Computed values

Ag6CdHg2Sn3S6Se6 (P1) / HSE06 / energy of mixing from Ag2HgSnS2Se2 and Ag2CdSnS2Se2 in the P1 structure 0.249 meV/atom